a Si dangling bond (backed by two Si and one O) near the interface of Al-doped HfO2/SiO2 on Si(001), 0.5 Å into the Si from interface 4, the lower (001) face of Si against SiO2; HISS (remark: one site in one model; the same calculation in HSE06 failed its lab check); Hubbard U of the defect level, U_eff, with q = 0 as the middle charge state 1.10 eV
interstitial O in amorphous In-Ga-O with an In/Ga atomic ratio of 1/1, at a site where it rests at charge 0 as a peroxide ion, with O bonded to Ga at 1.92 Å, Ga at 2.08 Å, In at 2.56 Å, and O bonded to Ga at 2.07 Å, In at 2.12 Å; HSE06 (relaxed in HSE06) (remark: a learned potential made the glass; not checked against measurements, and a related check on crystals missed; one site in one model); effective U of the defect -0.30 eV
extra hydrogen atom in an interstitial position near the boundary between HfO₂/SiO₂ and the (001) face of Si₀.₅Ge₀.₅ strained to match silicon, 6.7 Å into the Si0.5Ge0.5 from interface 1, the upper (001) face of Si0.5Ge0.5 against SiO2, bonded to 1 Ge + 1 Si at charge +1, bonded to 1 Si at charge -1; r²SCAN (remark: one site in one model; includes a wider rearrangement of the stack; its depth differs with its charge; the same calculation in HSE06 missed its lab check); Hubbard U of the defect level, U_eff, with q = 0 as the middle charge state -0.42 eV
C on Si's site near the interface of SiO2 on 4H-SiC(1-100), 2.8 Å into the 4H-SiC from interface 1, at a site bonded to 4 C; r²SCAN (remark: one site in one model; the same calculation in HSE06 missed its lab check); Hubbard U of the defect level, U_eff, with q = 0 as the middle charge state 3.48 eV
oxygen vacancy near the a-ZrO₂/a-SiO₂ interface, 3.1 Å from interface 1 in a-SiO₂, coordinated by 2 Si; HSE (remark: one site in one model; this method missed its lab check); Hubbard U of the defect level, U_eff, with q = +1 as the middle charge state -0.92 eV
N on O's site in amorphous In-Ga oxide (In:Ga = 3:1), at an O site originally bonded to Ga at 1.91 Å, In at 2.20 Å, In at 2.21 Å, In at 2.33 Å; HSE06 (relaxed in HSE06) (remark: a learned potential made the glass; not checked against measurements, and a related check on crystals missed; one site in one model); effective U of the defect -1.26 eV
vacant N site near the interface of Si₃N₄ on both polar faces of Al₀.₂₅Ga₀.₇₅N, 3.7 Å from the N-face Al₀.₂₅Ga₀.₇₅N (000-1) interface (interface 2) into the amorphous Si₃N₄, bonded to 3 Si; HISS (remark: one site in one model; includes a wider rearrangement of the stack; the defect moves or rebonds away from this site; not converged with the cell's size; the same calculation in HSE06 missed its lab check); Hubbard U of the defect level, U_eff, with q = +2 as the middle charge state -3.08 eV
self-trapped-hole peroxide state (q = +2) in amorphous Ga₂O₃, on atoms within a few Å of an O site at the top of the valence band, originally bonded to Ga at 1.78 Å, Ga at 1.78 Å; HISS (remark: a learned potential made the glass; not checked against measurements, and a related check on crystals missed; a single hole may be bound too weakly; one site in one model); effective U of the defect -1.55 eV
O_i defect in amorphous In-Ga-Zn oxide, cation ratio In:Ga:Zn = 2:1:3, at a site where it rests at charge 0 as a peroxide ion, with O bonded to Zn at 2.14 Å, In at 2.27 Å, In at 2.34 Å, and O bonded to Zn at 2.06 Å, Zn at 2.07 Å, Ga at 2.23 Å; HSE06 (relaxed in HSE06) (remark: a learned potential made the glass; not checked against measurements, and a related check on crystals missed; one site in one model; includes a lasting rearrangement of the glass); effective U of the defect -1.04 eV
H interstitial near the interface of fully strained Al₀.₂₅Ga₀.₇₅N on GaN(0001), within GaN at 5.3 Å from interface 1, formed by its Ga face (0001) and Al₀.₂₅Ga₀.₇₅N, bonding changes from 1 N at charge +1 to 3 Ga at charge -1; TASK (remark: one site in one model; the same calculation in HSE06 missed its lab check); Hubbard U of the defect level, U_eff, with q = 0 as the middle charge state -1.94 eV
threefold-coordinated Si atom (Si_3≡Si•) near the interface of Al₂O₃/SiO₂ on Si(001), at a depth of 0.7 Å in Si, measured from interface 4 between its lower (001) face and SiO₂; HISS (remark: one site in one model; the same calculation in HSE06 failed its lab check); Hubbard U of the defect level, U_eff, with q = 0 as the middle charge state 1.15 eV
self-trapped holes (a peroxide at charge +2) in amorphous InGaZnO4, on atoms within a few Å of an O site at the top of the valence band, originally bonded to Ga at 1.79 Å, Zn at 1.90 Å, Zn at 2.05 Å; HISS (remark: a learned potential made the glass; not checked against measurements, and a related check on crystals missed; a single hole may be bound too weakly; one site in one model); effective U of the defect -0.49 eV
interstitial O in amorphous In-Zn-O with an In/Zn atomic ratio of 2/1, at a site where it rests at charge 0 as a peroxide ion, with O bonded to In at 2.22 Å, In at 2.25 Å, and O bonded to In at 2.22 Å, In at 2.31 Å, Zn at 2.40 Å; r²SCAN (remark: a learned potential made the glass; not checked against measurements, and a related check on crystals missed; a single hole may be bound too weakly; one site in one model); effective U of the defect -0.40 eV
interstitial H near the interface of SiO2 on Si(001) (model 2), 0.1 Å into the Si from interface 2, bonded to 2 Si at charge +1, bonded to 1 Si at charge -1; TASK (remark: one site in one model; the same calculation in HSE06 missed its lab check); Hubbard U of the defect level, U_eff, with q = 0 as the middle charge state 0.67 eV
interstitial H near the interface of h-BN on monolayer MoS2, 3.6 Å into the h-BN from interface 2, bonded to 1 N at charge +1, bonded to 2 B at charge -1; HISS (remark: one site in one model; includes a wider rearrangement of the stack; not converged with the cell's size; the same calculation in HSE06 missed its lab check); Hubbard U of the defect level, U_eff, with q = 0 as the middle charge state -1.49 eV
O vacancy near the interface of monoclinic HfO₂(001) on amorphous SiO₂, 0.8 Å from interface 2 on the m-HfO₂ side, 2-fold Hf-coordinated site; HSE (remark: one site in one model; this method missed its lab check); Hubbard U of the defect level, U_eff, with q = +1 as the middle charge state 0.55 eV; Hubbard U of the defect level, U_eff, with q = 0 as the middle charge state 1.22 eV
oxygen vacancy near the a-Al₂O₃/a-In₃GaZn₂O₈ interface, 3.2 Å from interface 1 in a-Al₂O₃, coordinated by 3 Al; r²SCAN (remark: one site in one model; not converged with the cell's size; a lower structure may be missing; the same calculation in HSE06 missed its lab check); Hubbard U of the defect level, U_eff, with q = +1 as the middle charge state -1.60 eV
S vacancy near the interface of amorphous SiO₂ on monolayer MoS₂, 1.5 Å into monolayer MoS₂ from interface 2, site bonded to 3 Mo; TASK (remark: one site in one model; the defect moves or rebonds away from this site; includes a wider rearrangement of the stack; not converged with the cell's size; the same calculation in HSE06 missed its lab check); Hubbard U of the defect level, U_eff, with q = +1 as the middle charge state 1.60 eV
O_i defect in amorphous In-Ga-Zn oxide, cation ratio In:Ga:Zn = 2:1:1, at a site where it rests at charge 0 as a peroxide ion, with O bonded to Zn at 2.09 Å, Zn at 2.13 Å, In at 2.36 Å, and O bonded to Ga at 1.95 Å, Zn at 2.08 Å, In at 2.36 Å; DD-PBE0 (remark: a learned potential made the glass; not checked against measurements, and a related check on crystals missed; a single hole may be bound too weakly; one site in one model; includes a lasting rearrangement of the glass); effective U of the defect -1.11 eV
oxygen interstitial (O_i) in amorphous In₂O₃, site whose q = 0 relaxed structure is a peroxide, In–O distances 2.15 and 2.40 Å to one O and 2.20, 2.23 and 2.26 Å to its partner; HSE (remark: a learned potential made the glass; not checked against measurements, and a related check on crystals missed; a single hole may be bound too weakly; one site in one model); effective U of the defect -1.04 eV
interstitial O near the interface of amorphous Al2O3 on amorphous InGaZnO4, 0.8 Å into the amorphous InGaZnO4 from interface 1, bonded to 1 O at charge +2, bonded to 1 Al + 1 Ga + 1 Zn at charge -2; HSE (remark: one site in one model; this method missed its lab check); Hubbard U of the defect level, U_eff, with q = +1 as the middle charge state 0.47 eV
Si dangling bond (backed by two N and one O) near the interface of SiO2 on Si3N4, within non-crystalline Si₃N₄, 0.7 Å from interface no. 2; r²SCAN (remark: one site in one model; its depth differs with its charge; the same calculation in HSE06 missed its lab check); Hubbard U of the defect level, U_eff, with q = 0 as the middle charge state 0.49 eV
O_i defect in amorphous In-Ga-Zn oxide, cation ratio In:Ga:Zn = 1:1:2, O_a–O_b peroxo species when q = 0, r(O_a–Ga) = 1.97, 2.05 Å, r(O_b–Ga) = 1.92 Å, r(O_b–Zn) = 1.95 Å; HSE (remark: a learned potential made the glass; not checked against measurements, and a related check on crystals missed; a single hole may be bound too weakly; one site in one model; includes a lasting rearrangement of the glass); effective U of the defect -0.86 eV
an O vacancy near the interface of Al2O3 on 4H-SiC(0001), 2.2 Å into the amorphous Al2O3 from interface 2, the C face, (000-1), of 4H-SiC against Al2O3, at a site bonded to 3 Al; HISS (remark: one site in one model; includes a wider rearrangement of the stack; not converged with the cell's size; a lower structure may be missing; the same calculation in HSE06 missed its lab check); Hubbard U of the defect level, U_eff, with q = +1 as the middle charge state 0.08 eV
oxygen interstitial near the heterointerface of an amorphous Al₂O₃ film on amorphous InGa₃Zn₂O₈, 1.6 Å from interface 2 in a-InGa₃Zn₂O₈, bonded to 1 O for q = +2 and to 2 Ga + 1 Zn for q = -2; TASK (remark: one site in one model; includes a wider rearrangement of the stack; the same calculation in HSE06 missed its lab check); Hubbard U of the defect level, U_eff, with q = 0 as the middle charge state 0.55 eV; Hubbard U of the defect level, U_eff, with q = -1 as the middle charge state -0.59 eV
substitutional N at the O site in a-InGaZnO with In:Ga:Zn = 2:3:1, averaged over sites; HSE (remark: a learned potential made the glass; not checked against measurements, and a related check on crystals missed; a single hole may be bound too weakly); effective U of the defect -0.29 eV
As on Ga's site near the interface of Al2O3 on As-terminated In0.5Ga0.5As(001), 8.4 Å into the In0.5Ga0.5As from interface 2, the lower As-terminated (001) face of In0.5Ga0.5As against Al2O3, at a site bonded to 4 As; r²SCAN (remark: one site in one model; the same calculation in HSE06 missed its lab check); Hubbard U of the defect level, U_eff, with q = +1 as the middle charge state 0.29 eV
self-localized holes in the peroxide configuration (q = +2) in an amorphous Ga-Zn-O network with 1 Ga to every 5 Zn, in a few-Å radius around an O site at the VB edge, original nearest neighbors Zn 1.89 Å, Zn 1.90 Å, Zn 1.92 Å; HISS (remark: a learned potential made the glass; not checked against measurements, and a related check on crystals missed; a single hole may be bound too weakly; one site in one model); effective U of the defect -0.47 eV
O vacancy close to the Si(001)/Si₄O₅N₂ interface, 1.3 Å from interface 2 in a-Si₄O₅N₂, coordinated by 2 Si; HSE (remark: one site in one model; this method missed its lab check); Hubbard U of the defect level, U_eff, with q = +1 as the middle charge state -1.63 eV
O₂ interstitial in amorphous Ga-Zn oxide with a cation ratio of Ga:Zn = 5:1, site beside a cavity, triplet O₂ when q = 0, no metal–O bond at either end; r²SCAN (remark: a learned potential made the glass; not checked against measurements, and a related check on crystals missed; one site in one model); effective U of the defect -0.03 eV
an O vacancy near the interface of amorphous Al2O3 on amorphous InGaZn4O7, 3.0 Å into the amorphous Al2O3 from interface 2, at a site bonded to 3 Al; HISS (remark: one site in one model; includes a wider rearrangement of the stack; not converged with the cell's size; a lower structure may be missing; the same calculation in HSE06 missed its lab check); Hubbard U of the defect level, U_eff, with q = +1 as the middle charge state -1.19 eV
one N atom replacing one O atom in amorphous In-Zn oxide (In:Zn atomic ratio 5:1), 3-fold O site, pre-defect bonds to In of 2.04/2.07/2.11 Å; HSE06 (relaxed in HSE06) (remark: a learned potential made the glass; not checked against measurements, and a related check on crystals missed; one site in one model); effective U of the defect 0.02 eV